When SbSe3Sn4 in I4/mmm is calculated with r²SCAN+rVV10, the principal component of the electric field gradient at the antimony site is -13.2 ×10²¹ V/m², the quadrupole asymmetry parameter for antimony is 0.00, the Sb quadrupolar coupling constant CQ (absolute value) is 174 MHz and the highest NQR transition frequency for Sb is 52.1 MHz.
We ran DFT (r2SCAN) on HfTiCu3 in P4/nmm and found that its principal component of the electric field gradient at the hafnium site is 8.94 ×10²¹ V/m², its quadrupole asymmetry parameter for hafnium is 0.00, its Hf quadrupolar coupling constant CQ (absolute value) is 729 MHz, its highest NQR transition frequency for Hf is 156 MHz, its principal component of the electric field gradient at the titanium site is 2.16 ×10²¹ V/m² and its quadrupole asymmetry parameter for titanium is 0.00.
We ran DFT (r2SCAN) on TiNb5 in C2/m and found that its principal component of the electric field gradient at the titanium site is -0.87 ×10²¹ V/m², its quadrupole asymmetry parameter for titanium is 0.44, its Ti quadrupolar coupling constant CQ (absolute value) is 5.20 MHz and its highest NQR transition frequency for Ti is 1.09 MHz.
When C12H12B2N4 in P21/c is calculated with r²SCAN+rVV10, the principal component of the electric field gradient at the boron site is 2.63 ×10²¹ V/m², the quadrupole asymmetry parameter for boron is 0.69, the B quadrupolar coupling constant CQ (absolute value) is 2.58 MHz and the highest NQR transition frequency for B is 1.39 MHz.
We ran DFT (r2SCAN) on CdKO4P in Cmcm and found that its principal component of the electric field gradient at the phosphorus site is -0.66 ×10²¹ V/m² and its quadrupole asymmetry parameter for phosphorus is 0.63.
We ran r²SCAN+rVV10 on C5H11N3S in P21/c and found that its principal component of the electric field gradient at the sulfur site is 21.4 ×10²¹ V/m², its quadrupole asymmetry parameter for sulfur is 0.53, its S quadrupolar coupling constant CQ (absolute value) is 35.9 MHz and its highest NQR transition frequency for S is 18.8 MHz.
When Ga2IrLi2Nb2Os in P-4m2 is calculated with DFT (r2SCAN), the principal component of the electric field gradient at the niobium site is 0.47 ×10²¹ V/m², the quadrupole asymmetry parameter for niobium is 0.97, the Nb quadrupolar coupling constant CQ (absolute value) is 3.60 MHz, the highest NQR transition frequency for Nb is 0.551 MHz, the principal component of the electric field gradient at the gallium site is -1.36 ×10²¹ V/m² and the quadrupole asymmetry parameter for gallium is 0.99.
When HgO6V2 in Pbca is calculated with DFT (r2SCAN), the principal component of the electric field gradient at the vanadium site is 3.71 ×10²¹ V/m², the quadrupole asymmetry parameter for vanadium is 0.11, the V quadrupolar coupling constant CQ (absolute value) is 4.67 MHz and the highest NQR transition frequency for V is 0.999 MHz.
We ran r²SCAN+rVV10 on HSi in P-3m1 and found that its principal component of the electric field gradient at the silicon site is -1.17 ×10²¹ V/m², its quadrupole asymmetry parameter for silicon is 0.00, its principal component of the electric field gradient at the hydrogen site is 1.38 ×10²¹ V/m², its quadrupole asymmetry parameter for hydrogen is 0.00, its H quadrupolar coupling constant CQ (absolute value) is 0.095 MHz and its highest NQR transition frequency for H is 0.072 MHz.
We ran DFT (r2SCAN) on AuNb2Pt in Cmmm and found that its principal component of the electric field gradient at the niobium site is 3.03 ×10²¹ V/m², its quadrupole asymmetry parameter for niobium is 0.05, its Nb quadrupolar coupling constant CQ (absolute value) is 23.4 MHz and its highest NQR transition frequency for Nb is 3.91 MHz.
We ran DFT (r2SCAN) on Mg2Ag8Al in Immm and found that its principal component of the electric field gradient at the magnesium site is -1.17 ×10²¹ V/m², its quadrupole asymmetry parameter for magnesium is 0.01, its Mg quadrupolar coupling constant CQ (absolute value) is 5.65 MHz, its highest NQR transition frequency for Mg is 1.70 MHz, its principal component of the electric field gradient at the aluminum site is 2.32 ×10²¹ V/m² and its quadrupole asymmetry parameter for aluminum is 0.39.
We ran DFT (r2SCAN) on AlHfTiZn in P4mm and found that its principal component of the electric field gradient at the hafnium site is 9.61 ×10²¹ V/m², its quadrupole asymmetry parameter for hafnium is 0.00, its Hf quadrupolar coupling constant CQ (absolute value) is 783 MHz, its highest NQR transition frequency for Hf is 168 MHz, its principal component of the electric field gradient at the titanium site is 1.47 ×10²¹ V/m² and its quadrupole asymmetry parameter for titanium is 0.00.
We ran DFT (r2SCAN) on AlGeV in P4/nmm and found that its principal component of the electric field gradient at the vanadium site is 2.18 ×10²¹ V/m², its quadrupole asymmetry parameter for vanadium is 0.00, its V quadrupolar coupling constant CQ (absolute value) is 2.74 MHz, its highest NQR transition frequency for V is 0.588 MHz, its principal component of the electric field gradient at the aluminum site is -2.52 ×10²¹ V/m² and its quadrupole asymmetry parameter for aluminum is 0.00.
We ran DFT (r2SCAN) on La2Rh3Au in R-3m and found that its principal component of the electric field gradient at the lanthanum site is 1.92 ×10²¹ V/m², its quadrupole asymmetry parameter for lanthanum is 0.00, its La quadrupolar coupling constant CQ (absolute value) is 9.55 MHz, its highest NQR transition frequency for La is 2.05 MHz, its principal component of the electric field gradient at the rhodium site is -9.15 ×10²¹ V/m² and its quadrupole asymmetry parameter for rhodium is 0.09.
We ran DFT (r2SCAN) on Y4Se7 in P-42m and found that its principal component of the electric field gradient at the yttrium site is 3.56 ×10²¹ V/m² and its quadrupole asymmetry parameter for yttrium is 0.20.
When AlO4Sb in Cmmm is calculated with DFT (r2SCAN), the principal component of the electric field gradient at the aluminum site is -1.18 ×10²¹ V/m², the quadrupole asymmetry parameter for aluminum is 0.24, the Al quadrupolar coupling constant CQ (absolute value) is 4.18 MHz, the highest NQR transition frequency for Al is 1.24 MHz, the principal component of the electric field gradient at the antimony site is -10.5 ×10²¹ V/m² and the quadrupole asymmetry parameter for antimony is 0.74.
When Hf2PdPt in Pmn21 is calculated with DFT (r2SCAN), the principal component of the electric field gradient at the palladium site is 10.3 ×10²¹ V/m², the quadrupole asymmetry parameter for palladium is 0.14, the Pd quadrupolar coupling constant CQ (absolute value) is 165 MHz and the highest NQR transition frequency for Pd is 49.2 MHz.
When GaCl2F in Pnna is calculated with r²SCAN+rVV10, the principal component of the electric field gradient at the gallium site is -12.6 ×10²¹ V/m², the quadrupole asymmetry parameter for gallium is 0.63, the Ga quadrupolar coupling constant CQ (absolute value) is 52.1 MHz, the highest NQR transition frequency for Ga is 27.7 MHz, the principal component of the electric field gradient at the chlorine site is 21.8 ×10²¹ V/m² and the quadrupole asymmetry parameter for chlorine is 0.03.
When Al6CaY in Pmm2 is calculated with DFT (r2SCAN), the principal component of the electric field gradient at the calcium site is -0.58 ×10²¹ V/m², the quadrupole asymmetry parameter for calcium is 0.20, the Ca quadrupolar coupling constant CQ (absolute value) is 0.571 MHz, the highest NQR transition frequency for Ca is 0.122 MHz, the principal component of the electric field gradient at the yttrium site is 1.29 ×10²¹ V/m² and the quadrupole asymmetry parameter for yttrium is 0.28.
When Rb2RhF6 in P-3m1 is calculated with DFT (r2SCAN), the principal component of the electric field gradient at the rubidium site is 0.89 ×10²¹ V/m², the quadrupole asymmetry parameter for rubidium is 0.00, the Rb quadrupolar coupling constant CQ (absolute value) is 2.86 MHz, the highest NQR transition frequency for Rb is 1.43 MHz, the principal component of the electric field gradient at the rhodium site is 22.6 ×10²¹ V/m² and the quadrupole asymmetry parameter for rhodium is 0.00.
We ran DFT (r2SCAN) on Rb2KZnF6 in I4/m and found that its principal component of the electric field gradient at the rubidium site is -0.91 ×10²¹ V/m², its quadrupole asymmetry parameter for rubidium is 0.00, its Rb quadrupolar coupling constant CQ (absolute value) is 2.95 MHz, its highest NQR transition frequency for Rb is 1.47 MHz, its principal component of the electric field gradient at the potassium site is -0.34 ×10²¹ V/m² and its quadrupole asymmetry parameter for potassium is 0.00.
We ran DFT (r2SCAN) on BrLa5Sn3 in P63/mcm and found that its principal component of the electric field gradient at the tin site is 8.65 ×10²¹ V/m², its quadrupole asymmetry parameter for tin is 0.01, its principal component of the electric field gradient at the bromine site is -2.27 ×10²¹ V/m², its quadrupole asymmetry parameter for bromine is 0.00, its Br quadrupolar coupling constant CQ (absolute value) is 17.0 MHz and its highest NQR transition frequency for Br is 8.48 MHz.
When RhPtZnIn in Pmmm is calculated with DFT (r2SCAN), the principal component of the electric field gradient at the indium site is 4.05 ×10²¹ V/m², the quadrupole asymmetry parameter for indium is 0.61, the In quadrupolar coupling constant CQ (absolute value) is 75.6 MHz and the highest NQR transition frequency for In is 12.2 MHz.
When MnNpO8Sc2 in Cmmm is calculated with r²SCAN+U, the principal component of the electric field gradient at the manganese site is -4.29 ×10²¹ V/m², the quadrupole asymmetry parameter for manganese is 0.24, the Mn quadrupolar coupling constant CQ (absolute value) is 34.3 MHz, the highest NQR transition frequency for Mn is 10.2 MHz, the principal component of the electric field gradient at the scandium site is 2.55 ×10²¹ V/m² and the quadrupole asymmetry parameter for scandium is 0.71.